Relaxed structures from a DFT study of Ti substituting for Si at the Σ5 (310)[001] symmetric tilt grain boundary in fluorite NiSi2

They can include metastable forms and reference structures, such as a clean host or a free molecule. Learned potentials proposed many of the starting structures, and made any amorphous part.

A slab (Ni56Si111Ti), relaxed in r2SCAN with the first 26 atoms held:
168
Lattice="5.3861 8.5162 0 -5.3861 8.5162 0 0 0 37.64" pbc="T T F"
Ni -0.23 6.217 18.13
Ni -0.23 14.733 18.13
Si -4.056 10.479 18.212
Si 1.33 10.479 18.212
Si -1.439 10.577 18.234
Si 3.947 10.577 18.234
Si -1.525 4.531 19.101
Si -1.525 13.046 19.101
Si 1.354 4.805 19.171
Ni -2.628 8.946 19.198
Ni 2.758 8.946 19.198
Si 1.354 13.321 19.171
Ni -4.043 7.02 19.839
Si -1.496 6.996 19.829
Ni 1.343 7.019 19.839
Si 3.89 6.996 19.829
Si 0.082 2.97 19.974
Si 0.082 11.487 19.974
Ni -2.606 5.163 21.07
Ni 2.78 5.162 21.07
Si -3.947 8.991 21.174
Si 1.439 8.991 21.174
Si -1.452 9.127 21.224
Si 3.934 9.127 21.224
Ni 0.034 2.175 22.011
Ni 0.034 10.691 22.011
Si 2.513 4.31 6.478
Si -2.801 4.71 6.965
Si 1.206 2.548 7.242
Si 1.159 11.458 7.384
Si -1.046 3.322 7.568
Si -1.09 11.727 7.604
Ni -0.219 1.149 8.15
Si 0.837 4.958 8.054
Ni -0.026 9.694 8.164
Si -4.339 7.94 8.73
Si -1.378 8.015 8.677
Si 3.787 7.941 8.919
Si 1.346 7.972 8.889
Ni -2.86 12.079 8.993
Ni 2.617 12.128 9.151
Ti -2.809 6.147 9.363
Ni -0.01 6.266 9.754
Si -4.167 10.378 9.777
Si -1.486 10.396 9.753
Si 3.89 10.407 9.832
Si 1.263 10.453 9.829
Ni -0.197 14.798 9.873
Si -1.324 4.485 10.642
Si 1.246 4.504 10.607
Ni -2.828 8.705 10.634
Si -1.494 13.04 10.558
Si 1.066 12.986 10.593
Ni 2.551 8.8 10.806
Si -1.406 7.08 11.431
Ni -0.062 2.76 11.513
Si -4.221 7.082 11.493
Si 1.229 7.073 11.455
Si 3.874 7.073 11.478
Ni -0.181 11.279 11.509
Ni -2.814 5.399 12.296
Ni 2.55 5.368 12.349
Si -4.135 9.578 12.333
Si -1.501 9.59 12.312
Si 1.187 9.641 12.387
Si 3.924 9.65 12.374
Si -1.476 3.673 13.124
Si -1.492 12.186 13.144
Si 1.216 12.2 13.118
Si 1.245 3.657 13.172
Ni -0.15 7.909 13.175
Ni -0.15 16.445 13.193
Si -1.507 6.239 14.02
Si 1.208 6.24 14.017
Si 3.882 6.245 14.024
Ni -2.805 10.472 14.027
Ni 2.566 10.527 14.046
Si 1.227 14.76 14.005
Ni -0.14 4.525 14.802
Ni -0.126 13.054 14.795
Si -4.179 8.795 14.88
Si -1.466 8.787 14.886
Si 1.205 8.811 14.862
Si 3.909 8.814 14.888
Si 1.215 2.85 15.69
Si -1.462 2.858 15.713
Ni -2.86 7.125 15.728
Ni 2.52 7.14 15.718
Si -1.452 11.368 15.686
Si 1.212 11.386 15.708
Si -1.5 5.4 16.489
Si 1.181 5.406 16.518
Ni -0.094 9.667 16.546
Si -1.497 13.925 16.479
Si 1.181 13.917 16.525
Ni -0.097 1.151 16.55
Ni -2.828 12.253 17.32
Ni 2.553 12.255 17.345
Si -1.473 7.995 17.392
Si 3.91 7.993 17.393
Si -4.136 7.937 17.599
Si 1.25 7.938 17.603
Si -4.003 6.657 22.082
Si 1.383 6.656 22.083
Si -1.302 6.675 22.177
Si 4.083 6.675 22.176
Si -1.335 3.992 22.71
Si 1.429 3.997 22.71
Si -1.335 12.508 22.71
Si 1.429 12.513 22.709
Ni -2.645 8.307 23.074
Ni 2.74 8.307 23.073
Ni 0.05 5.703 23.705
Si -4.003 10.021 23.745
Si 1.383 10.021 23.745
Ni 0.05 14.219 23.704
Si -1.296 10.025 23.768
Si 4.09 10.025 23.768
Si -4.014 7.4 24.64
Si 1.372 7.4 24.64
Ni -2.651 11.72 24.56
Ni 2.735 11.72 24.56
Si -1.278 7.413 24.668
Si 4.107 7.413 24.668
Ni 0.054 0.623 25.442
Si 1.382 4.85 25.398
Si -1.29 4.852 25.392
Ni 0.054 9.139 25.442
Si -1.29 13.368 25.392
Si 1.382 13.366 25.397
Si -1.314 2.314 26.279
Si 1.407 2.315 26.279
Ni -2.649 6.516 26.29
Ni 2.737 6.516 26.29
Si -1.314 10.83 26.279
Si 1.408 10.831 26.279
Ni 0.044 3.988 27.086
Si -3.963 8.265 27.103
Si -1.329 8.265 27.103
Si 1.423 8.265 27.103
Si 4.057 8.265 27.103
Ni 0.044 12.505 27.086
Ni -2.643 9.94 27.924
Ni 2.743 9.941 27.923
Si -1.293 5.669 27.982
Si 1.383 5.668 27.982
Si -1.293 14.185 27.982
Si 1.383 14.185 27.982
Ni 0.045 7.409 28.637
Ni 0.044 15.926 28.638
Si -1.333 3.155 28.884
Si 1.426 3.152 28.878
Si -1.333 11.671 28.883
Si 1.426 11.668 28.878
Ni -2.649 4.889 29.619
Ni 2.737 4.889 29.618
Si -3.997 9.032 29.714
Si -1.296 9.033 29.72
Si 1.389 9.032 29.714
Si 4.09 9.034 29.72
Ni 0.048 2.181 30.316
Ni 0.048 10.697 30.315
Si -1.156 6.487 30.467
Si 1.247 6.485 30.468
Si -1.157 15.003 30.467
Si 1.246 15.001 30.468
Ni -2.649 7.995 31.139
Ni 2.737 7.997 31.139

A slab (Ni56Si111Ti), relaxed in r2SCAN with the first 26 atoms held:
168
Lattice="5.3861 8.5162 0 -5.3861 8.5162 0 0 0 37.64" pbc="T T F"
Ni -0.23 6.217 18.13
Ni -0.23 14.733 18.13
Si -4.056 10.479 18.212
Si 1.33 10.479 18.212
Si -1.439 10.577 18.234
Si 3.947 10.577 18.234
Si -1.525 4.531 19.101
Si -1.525 13.046 19.101
Si 1.354 4.805 19.171
Ni -2.628 8.946 19.198
Ni 2.758 8.946 19.198
Si 1.354 13.321 19.171
Ni -4.043 7.02 19.839
Si -1.496 6.996 19.829
Ni 1.343 7.019 19.839
Si 3.89 6.996 19.829
Si 0.082 2.97 19.974
Si 0.082 11.487 19.974
Ni -2.606 5.163 21.07
Ni 2.78 5.162 21.07
Si -3.947 8.991 21.174
Si 1.439 8.991 21.174
Si -1.452 9.127 21.224
Si 3.934 9.127 21.224
Ni 0.034 2.175 22.011
Ni 0.034 10.691 22.011
Si 2.493 12.697 6.453
Si -1.741 11.117 7.293
Si -1.322 2.668 7.396
Si 1.202 2.763 7.414
Si 0.658 11.54 7.383
Ti -1.455 13.666 7.842
Si 1.256 5.158 8.09
Si 1.171 13.866 8.116
Ni -0.236 9.567 8.156
Ni -0.111 0.994 8.259
Si 3.813 7.801 8.813
Si 1.268 7.907 8.837
Si -4.026 7.855 8.873
Si -1.566 7.863 8.93
Ni 2.54 12.134 8.951
Ni -2.793 12.072 9.181
Ni -0.096 6.199 9.736
Si 1.19 10.418 9.723
Si 3.866 10.444 9.788
Ni -0.11 14.71 9.838
Si -4.16 10.385 9.863
Si -1.48 10.358 9.85
Si -1.468 4.518 10.53
Si 1.168 4.497 10.639
Si -1.425 13.026 10.644
Si 1.241 12.997 10.617
Ni 2.552 8.767 10.677
Ni -2.824 8.727 10.779
Si -1.439 7.018 11.424
Si 1.193 7.063 11.414
Si 3.909 7.075 11.44
Ni -0.161 2.786 11.508
Si -4.193 7.049 11.487
Ni -0.092 11.283 11.508
Ni -2.813 5.362 12.331
Ni 2.553 5.394 12.331
Si 1.229 9.6 12.348
Si 3.889 9.615 12.332
Si -4.19 9.615 12.371
Si -1.464 9.619 12.363
Si -1.49 3.665 13.146
Si 1.219 3.673 13.145
Si -1.479 12.185 13.126
Ni -0.133 7.906 13.172
Si 1.241 12.174 13.158
Ni -0.167 16.439 13.194
Si -1.496 6.238 14.014
Si 1.219 6.244 14.021
Si 3.874 6.25 14.028
Ni -2.815 10.509 14.04
Ni 2.574 10.485 14.047
Si 1.215 14.761 14.004
Ni -0.132 4.53 14.811
Ni -0.137 13.051 14.796
Si -4.184 8.805 14.869
Si -1.468 8.798 14.873
Si 1.206 8.791 14.866
Si 3.91 8.794 14.897
Si -1.456 2.85 15.698
Si 1.215 2.86 15.704
Ni -2.862 7.135 15.716
Ni 2.522 7.13 15.74
Si -1.458 11.371 15.702
Si 1.209 11.376 15.696
Si -1.501 5.408 16.482
Si 1.182 5.402 16.525
Ni -0.098 9.666 16.543
Si -1.498 13.92 16.484
Si 1.181 13.922 16.517
Ni -0.093 1.152 16.553
Ni -2.829 12.255 17.337
Ni 2.554 12.255 17.329
Si -1.476 7.993 17.389
Si 3.913 7.995 17.395
Si -4.134 7.937 17.599
Si 1.248 7.94 17.602
Si -4.003 6.657 22.082
Si 1.384 6.657 22.082
Si -1.303 6.675 22.176
Si 4.084 6.674 22.176
Si -1.335 3.992 22.71
Si 1.429 3.997 22.711
Si -1.335 12.507 22.71
Si 1.429 12.513 22.71
Ni -2.646 8.307 23.073
Ni 2.741 8.307 23.073
Ni 0.05 5.703 23.704
Si -4.003 10.021 23.746
Si 1.383 10.021 23.745
Ni 0.05 14.219 23.704
Si -1.296 10.025 23.768
Si 4.09 10.025 23.768
Si -4.013 7.4 24.64
Si 1.373 7.4 24.64
Ni -2.651 11.719 24.561
Ni 2.735 11.719 24.56
Si -1.278 7.413 24.668
Si 4.108 7.413 24.668
Ni 0.055 0.623 25.442
Si 1.382 4.85 25.398
Si -1.29 4.852 25.392
Ni 0.054 9.139 25.442
Si -1.289 13.368 25.392
Si 1.382 13.366 25.398
Si -1.313 2.314 26.279
Si 1.408 2.314 26.28
Ni -2.649 6.516 26.289
Ni 2.737 6.516 26.289
Si -1.313 10.83 26.28
Si 1.408 10.83 26.28
Ni 0.044 3.988 27.086
Si -3.962 8.265 27.103
Si -1.329 8.265 27.103
Si 1.424 8.265 27.103
Si 4.057 8.265 27.103
Ni 0.044 12.504 27.087
Ni -2.642 9.94 27.924
Ni 2.743 9.941 27.924
Si -1.293 5.669 27.982
Si 1.383 5.668 27.982
Si -1.293 14.185 27.982
Si 1.383 14.184 27.982
Ni 0.045 7.409 28.637
Ni 0.044 15.925 28.637
Si -1.333 3.155 28.884
Si 1.426 3.152 28.878
Si -1.333 11.671 28.884
Si 1.426 11.668 28.878
Ni -2.649 4.889 29.619
Ni 2.737 4.889 29.618
Si -3.996 9.031 29.714
Si -1.296 9.033 29.721
Si 1.389 9.032 29.714
Si 4.09 9.034 29.72
Ni 0.049 2.18 30.315
Ni 0.049 10.697 30.316
Si -1.155 6.487 30.467
Si 1.248 6.485 30.468
Si -1.157 15.003 30.467
Si 1.246 15.001 30.468
Ni -2.648 7.994 31.139
Ni 2.738 7.997 31.139

A slab (Ni56Si111Ti), relaxed in r2SCAN with the first 26 atoms held:
168
Lattice="5.3861 8.5162 0 -5.3861 8.5162 0 0 0 37.64" pbc="T T F"
Ni -0.23 6.217 18.13
Ni -0.23 14.733 18.13
Si -4.056 10.479 18.212
Si 1.33 10.479 18.212
Si -1.439 10.577 18.234
Si 3.947 10.577 18.234
Si -1.525 4.531 19.101
Si -1.525 13.046 19.101
Si 1.354 4.805 19.171
Ni -2.628 8.946 19.198
Ni 2.758 8.946 19.198
Si 1.354 13.321 19.171
Ni -4.043 7.02 19.839
Si -1.496 6.996 19.829
Ni 1.343 7.019 19.839
Si 3.89 6.996 19.829
Si 0.082 2.97 19.974
Si 0.082 11.487 19.974
Ni -2.606 5.163 21.07
Ni 2.78 5.162 21.07
Si -3.947 8.991 21.174
Si 1.439 8.991 21.174
Si -1.452 9.127 21.224
Si 3.934 9.127 21.224
Ni 0.034 2.175 22.011
Ni 0.034 10.691 22.011
Si 2.072 4.083 6.656
Si -1.661 10.984 7.346
Si 3.478 11.028 7.258
Si 1.159 11.338 7.412
Si -3.867 10.435 7.743
Si -1.814 5.421 7.95
Ni -0.428 0.916 8.092
Si 1.209 13.672 8.064
Ni -0.136 9.611 8.206
Si 1.873 5.689 8.351
Ti -0.06 3.685 8.491
Si 3.689 7.704 8.85
Si -1.603 7.888 8.842
Si 1.187 7.95 8.897
Si -4.155 8.042 8.982
Ni -2.765 12.119 9.067
Ni 2.589 12.093 9.204
Ni -0.09 6.151 9.716
Ni -0.036 14.733 9.723
Si 3.904 10.336 9.837
Si -1.487 10.445 9.862
Si 1.205 10.436 9.857
Si -1.402 13.031 10.585
Si 1.261 4.426 10.657
Si -1.465 4.539 10.694
Ni -2.763 8.738 10.736
Ni 2.51 8.692 10.701
Si 1.196 13.031 10.667
Si -1.436 7.045 11.401
Si 3.948 7.027 11.387
Si -4.194 7.114 11.441
Ni -0.173 2.808 11.526
Si 1.161 7.017 11.456
Ni -0.094 11.312 11.566
Ni 2.575 5.383 12.323
Si -4.173 9.636 12.284
Si 3.896 9.614 12.314
Ni -2.838 5.428 12.352
Si -1.483 9.644 12.356
Si 1.22 9.596 12.372
Si -1.497 3.676 13.149
Si 1.228 3.65 13.136
Si -1.489 12.185 13.149
Ni -0.158 7.904 13.171
Si 1.249 12.201 13.18
Ni -0.172 16.434 13.158
Si 1.223 6.24 14.01
Si -1.507 6.251 14.038
Si 3.88 6.251 14.021
Ni 2.577 10.491 14.047
Si 1.196 14.783 14.023
Ni -2.817 10.502 14.05
Ni -0.129 4.532 14.801
Si -4.192 8.808 14.829
Ni -0.138 13.056 14.813
Si -1.477 8.796 14.879
Si 1.2 8.795 14.865
Si 3.919 8.795 14.879
Si -1.451 2.845 15.702
Si 1.214 2.857 15.705
Ni -2.876 7.141 15.73
Ni 2.52 7.132 15.729
Si -1.46 11.371 15.703
Si 1.211 11.374 15.701
Ni -0.091 1.143 16.547
Si -1.502 5.411 16.483
Si 1.181 5.401 16.522
Ni -0.098 9.663 16.547
Si -1.503 13.924 16.488
Si 1.18 13.924 16.526
Ni -2.831 12.256 17.339
Ni 2.557 12.255 17.33
Si -1.479 7.993 17.39
Si 3.911 7.992 17.388
Si -4.137 7.94 17.604
Si 1.251 7.939 17.602
Si -4.003 6.657 22.083
Si 1.383 6.656 22.082
Si -1.303 6.675 22.176
Si 4.084 6.675 22.176
Si -1.335 3.992 22.71
Si 1.429 3.997 22.71
Si -1.335 12.508 22.711
Si 1.429 12.513 22.711
Ni -2.646 8.307 23.074
Ni 2.74 8.307 23.073
Ni 0.05 5.703 23.704
Si -4.003 10.021 23.745
Si 1.383 10.021 23.745
Ni 0.05 14.219 23.704
Si -1.296 10.025 23.768
Si 4.09 10.025 23.768
Si -4.014 7.4 24.64
Si 1.373 7.4 24.64
Ni -2.651 11.72 24.56
Ni 2.735 11.72 24.561
Si -1.278 7.413 24.668
Si 4.107 7.413 24.668
Ni 0.054 0.623 25.442
Si 1.382 4.85 25.398
Si -1.29 4.852 25.392
Ni 0.055 9.14 25.442
Si -1.29 13.368 25.392
Si 1.382 13.366 25.398
Si -1.314 2.314 26.28
Si 1.408 2.315 26.279
Ni -2.649 6.516 26.29
Ni 2.737 6.516 26.289
Si -1.313 10.83 26.279
Si 1.408 10.831 26.28
Ni 0.044 3.989 27.086
Si -3.963 8.265 27.102
Si -1.329 8.265 27.103
Si 1.423 8.265 27.103
Si 4.057 8.265 27.103
Ni 0.044 12.505 27.086
Ni -2.643 9.941 27.924
Ni 2.743 9.941 27.924
Si -1.293 5.669 27.983
Si 1.383 5.669 27.982
Si -1.293 14.185 27.982
Si 1.383 14.185 27.982
Ni 0.045 7.41 28.637
Ni 0.045 15.926 28.637
Si -1.333 3.155 28.884
Si 1.426 3.153 28.878
Si -1.333 11.671 28.884
Si 1.426 11.669 28.878
Ni -2.649 4.89 29.619
Ni 2.737 4.89 29.619
Si -3.997 9.032 29.714
Si -1.296 9.034 29.72
Si 1.389 9.032 29.714
Si 4.09 9.034 29.72
Ni 0.049 2.181 30.316
Ni 0.049 10.697 30.316
Si -1.157 6.488 30.468
Si 1.247 6.485 30.468
Si -1.156 15.004 30.467
Si 1.247 15.002 30.468
Ni -2.648 7.997 31.139
Ni 2.738 7.996 31.139

A slab (Ni56Si111Ti), relaxed in r2SCAN with the first 26 atoms held:
168
Lattice="5.3861 8.5162 0 -5.3861 8.5162 0 0 0 37.64" pbc="T T F"
Ni -0.23 6.217 18.13
Ni -0.23 14.733 18.13
Si -4.056 10.479 18.212
Si 1.33 10.479 18.212
Si -1.439 10.577 18.234
Si 3.947 10.577 18.234
Si -1.525 4.531 19.101
Si -1.525 13.046 19.101
Si 1.354 4.805 19.171
Ni -2.628 8.946 19.198
Ni 2.758 8.946 19.198
Si 1.354 13.321 19.171
Ni -4.043 7.02 19.839
Si -1.496 6.996 19.829
Ni 1.343 7.019 19.839
Si 3.89 6.996 19.829
Si 0.082 2.97 19.974
Si 0.082 11.487 19.974
Ni -2.606 5.163 21.07
Ni 2.78 5.162 21.07
Si -3.947 8.991 21.174
Si 1.439 8.991 21.174
Si -1.452 9.127 21.224
Si 3.934 9.127 21.224
Ni 0.034 2.175 22.011
Ni 0.034 10.691 22.011
Si 2.555 4.208 6.508
Si 2.554 12.725 6.508
Si 1.259 2.431 7.277
Si 1.26 10.947 7.277
Si -0.974 3.22 7.651
Si -0.974 11.736 7.651
Si 0.85 4.914 8.06
Si 0.85 13.43 8.06
Ni -0.115 0.995 8.221
Ni -0.115 9.511 8.22
Si -4.033 7.878 8.911
Si -1.598 7.871 8.908
Si 1.353 7.879 8.911
Si 3.788 7.871 8.908
Ni -2.833 12.038 9.003
Ni 2.553 12.038 9.004
Ni -0.075 6.219 9.738
Ni -0.075 14.735 9.739
Si -4.156 10.374 9.834
Si -1.477 10.366 9.805
Si 1.229 10.374 9.834
Si 3.909 10.366 9.805
Si -1.467 4.525 10.548
Si -1.467 13.041 10.548
Si 1.225 4.483 10.594
Si 1.225 12.999 10.594
Ni -2.823 8.769 10.791
Ni 2.563 8.769 10.791
Si -1.448 7.043 11.4
Si 3.938 7.043 11.4
Si -4.187 7.051 11.441
Si 1.199 7.051 11.441
Ni -0.121 2.787 11.505
Ni -0.121 11.303 11.505
Ni -2.819 5.379 12.316
Ni 2.566 5.379 12.317
Si -4.18 9.617 12.386
Si -1.467 9.634 12.374
Si 1.206 9.618 12.386
Si 3.919 9.634 12.374
Si -1.483 3.672 13.128
Si 1.234 3.669 13.149
Si -1.484 12.188 13.128
Si 1.235 12.186 13.149
Ni -0.151 7.904 13.174
Ni -0.151 16.42 13.173
Si -1.508 6.243 14.02
Si 1.222 6.242 14.003
Si 3.877 6.243 14.02
Si 1.222 14.758 14.003
Ni -2.815 10.507 14.057
Ni 2.571 10.507 14.057
Ni -0.133 4.534 14.8
Ni -0.133 13.05 14.799
Si -4.182 8.796 14.866
Si -1.473 8.793 14.881
Si 1.204 8.796 14.866
Si 3.913 8.793 14.881
Si -1.455 2.858 15.702
Si 1.209 2.863 15.706
Ni -2.866 7.133 15.728
Ni 2.52 7.133 15.729
Si -1.454 11.374 15.701
Si 1.209 11.38 15.706
Ni -0.098 1.148 16.544
Si -1.499 5.408 16.483
Si 1.181 5.404 16.519
Ni -0.098 9.664 16.544
Si -1.499 13.924 16.482
Si 1.181 13.921 16.518
Ni -2.83 12.257 17.336
Ni 2.555 12.258 17.336
Si -1.475 7.994 17.391
Si 3.911 7.993 17.391
Si -4.136 7.938 17.6
Si 1.25 7.939 17.601
Si -4.003 6.66 22.078
Si 1.381 6.652 22.088
Si -1.301 6.669 22.182
Si 4.083 6.677 22.176
Si -1.327 3.987 22.693
Si 1.426 3.994 22.703
Si -1.339 12.513 22.711
Si 1.44 12.519 22.711
Ni -2.648 8.307 23.071
Ni 2.739 8.31 23.069
Ni 0.048 5.685 23.718
Si -4.007 10.023 23.743
Ni 0.055 14.236 23.712
Si -1.302 10.019 23.773
Si 1.383 10.015 23.75
Si 4.101 10.019 23.762
Ni 2.769 11.723 24.547
Si -4.007 7.415 24.648
Si 1.368 7.398 24.63
Ni -2.67 11.73 24.559
Si -1.285 7.405 24.664
Si 4.109 7.437 24.668
Si -1.266 4.847 25.429
Si 1.379 4.861 25.439
Si -1.301 13.376 25.372
Si 1.407 13.362 25.374
Ni 0.059 0.642 25.457
Ni 0.038 9.107 25.452
Si -1.321 10.81 26.247
Si 1.405 10.817 26.222
Si -1.302 2.333 26.291
Si 1.408 2.335 26.298
Ni -2.639 6.522 26.304
Ni 2.733 6.549 26.283
Ni 0.057 12.472 27.019
Si -3.978 8.253 27.104
Si 1.361 8.257 27.145
Si 4.054 8.287 27.113
Ni 0.064 4.03 27.184
Si -1.283 8.231 27.172
Ni -2.624 9.902 27.916
Ni 2.691 9.959 27.889
Si -1.259 14.137 27.912
Si -1.336 5.723 27.992
Si 1.365 14.162 27.953
Si 1.524 5.823 28.058
Ni 0.033 15.869 28.633
Ni 0.031 7.379 28.825
Si -1.288 11.636 28.81
Si 1.508 3.008 28.911
Si -1.484 3.13 28.856
Si 1.377 11.685 28.856
Ni 2.823 4.785 29.573
Ni -2.704 4.914 29.615
Si 3.883 8.829 29.733
Si -4.087 9.012 29.666
Si 1.365 9.118 29.692
Si -1.343 9.088 29.798
Ti 0.161 4.833 29.952
Ni -0.117 2.103 30.198
Ni 2.171 7.109 30.192
Ni 0.03 10.751 30.334
Si -1.139 14.844 30.441
Si -4.122 6.532 30.515
Si -1.383 6.605 30.657
Ni -2.786 8.186 31.217

A slab (Ni56Si111Ti), relaxed in r2SCAN with the first 26 atoms held:
168
Lattice="5.3861 8.5162 0 -5.3861 8.5162 0 0 0 37.64" pbc="T T F"
Ni -0.23 6.217 18.13
Ni -0.23 14.733 18.13
Si -4.056 10.479 18.212
Si 1.33 10.479 18.212
Si -1.439 10.577 18.234
Si 3.947 10.577 18.234
Si -1.525 4.531 19.101
Si -1.525 13.046 19.101
Si 1.354 4.805 19.171
Ni -2.628 8.946 19.198
Ni 2.758 8.946 19.198
Si 1.354 13.321 19.171
Ni -4.043 7.02 19.839
Si -1.496 6.996 19.829
Ni 1.343 7.019 19.839
Si 3.89 6.996 19.829
Si 0.082 2.97 19.974
Si 0.082 11.487 19.974
Ni -2.606 5.163 21.07
Ni 2.78 5.162 21.07
Si -3.947 8.991 21.174
Si 1.439 8.991 21.174
Si -1.452 9.127 21.224
Si 3.934 9.127 21.224
Ni 0.034 2.175 22.011
Ni 0.034 10.691 22.011
Si 2.516 12.662 6.493
Si 2.646 4.422 6.599
Si 1.407 2.539 7.249
Si 1.33 10.775 7.225
Si -0.958 3.246 7.612
Si -0.895 11.862 7.652
Si 0.755 4.951 8.049
Si 0.905 13.466 8.073
Ni -0.003 1.152 8.161
Ni -0.303 9.652 8.168
Si 4.04 8.004 8.755
Si -4.042 7.912 8.868
Si -1.592 7.898 8.909
Ni 2.56 12.03 8.968
Ni -2.814 12.125 9.026
Ti 2.509 6.241 9.494
Si 1.24 10.288 9.74
Ni -0.206 6.165 9.802
Si -1.512 10.391 9.833
Si 3.93 10.389 9.775
Ni -0.011 14.758 9.77
Si -4.135 10.44 9.852
Si 1.112 4.426 10.645
Si -1.522 4.488 10.584
Si -1.342 12.988 10.571
Si 1.26 12.976 10.58
Ni 2.624 8.727 10.697
Ni -2.863 8.784 10.794
Si -1.503 7.058 11.415
Si 1.118 7.135 11.428
Ni -0.16 2.768 11.533
Si -4.17 7.055 11.479
Si 4.003 7.074 11.464
Ni -0.085 11.287 11.487
Ni -2.839 5.363 12.344
Ni 2.566 5.382 12.271
Si 1.248 9.597 12.319
Si -4.196 9.623 12.406
Si -1.469 9.646 12.363
Si 3.898 9.601 12.354
Si -1.478 12.189 13.116
Si -1.498 3.67 13.151
Si 1.231 3.677 13.152
Ni -0.16 7.931 13.168
Si 1.226 12.17 13.159
Ni -0.146 16.427 13.213
Si -1.502 6.245 14.015
Si 1.219 6.25 13.971
Si 3.869 6.232 14.009
Ni 2.565 10.49 14.042
Si 1.213 14.749 14.02
Ni -2.811 10.519 14.052
Ni -0.126 4.541 14.798
Ni -0.147 13.042 14.803
Si -4.173 8.808 14.88
Si -1.471 8.806 14.881
Si 1.198 8.798 14.864
Si 3.908 8.795 14.893
Si -1.456 2.856 15.691
Si 1.211 2.868 15.709
Ni -2.858 7.134 15.72
Ni 2.515 7.123 15.714
Si -1.459 11.372 15.713
Si 1.206 11.372 15.699
Ni -0.097 1.154 16.547
Si -1.495 5.409 16.481
Si 1.179 5.404 16.521
Si -1.505 13.92 16.487
Si 1.18 13.92 16.516
Ni -0.097 9.663 16.55
Ni -2.834 12.256 17.343
Ni 2.556 12.256 17.326
Si -1.475 7.991 17.393
Si 3.907 7.992 17.386
Si -4.135 7.938 17.601
Si 1.249 7.936 17.596
Si -4.003 6.657 22.082
Si 1.384 6.657 22.082
Si -1.303 6.675 22.176
Si 4.083 6.675 22.176
Si -1.335 3.992 22.71
Si 1.429 3.997 22.709
Si -1.336 12.508 22.71
Si 1.429 12.513 22.709
Ni -2.646 8.307 23.074
Ni 2.74 8.308 23.074
Ni 0.05 5.703 23.704
Si -4.004 10.021 23.746
Si 1.383 10.021 23.746
Ni 0.05 14.219 23.704
Si -1.296 10.025 23.768
Si 4.09 10.025 23.768
Si -4.014 7.4 24.641
Si 1.372 7.4 24.64
Ni -2.652 11.72 24.56
Ni 2.734 11.72 24.56
Si -1.279 7.413 24.668
Si 4.108 7.413 24.668
Ni 0.054 0.623 25.442
Si -1.29 4.852 25.392
Si 1.382 4.85 25.398
Ni 0.053 9.139 25.442
Si -1.29 13.368 25.392
Si 1.382 13.366 25.398
Si -1.314 2.314 26.279
Si 1.407 2.315 26.28
Ni -2.65 6.516 26.29
Ni 2.737 6.516 26.289
Si -1.314 10.83 26.28
Si 1.407 10.831 26.279
Ni 0.044 3.989 27.086
Si -3.963 8.265 27.103
Si -1.329 8.265 27.104
Si 1.423 8.265 27.103
Si 4.057 8.265 27.103
Ni 0.044 12.505 27.087
Ni -2.643 9.941 27.924
Ni 2.742 9.941 27.924
Si -1.294 5.669 27.983
Si 1.382 5.669 27.982
Si -1.294 14.185 27.982
Si 1.382 14.185 27.982
Ni 0.044 7.41 28.638
Ni 0.044 15.926 28.638
Si -1.334 3.156 28.884
Si 1.425 3.153 28.878
Si -1.334 11.671 28.884
Si 1.425 11.669 28.878
Ni -2.65 4.89 29.619
Ni 2.736 4.89 29.618
Si -3.997 9.032 29.715
Si -1.296 9.034 29.721
Si 1.389 9.033 29.714
Si 4.09 9.034 29.72
Ni 0.048 2.181 30.316
Ni 0.048 10.698 30.316
Si -1.156 6.487 30.467
Si 1.247 6.486 30.468
Si -1.158 15.004 30.468
Si 1.245 15.001 30.468
Ni -2.649 7.995 31.139
Ni 2.737 7.998 31.139
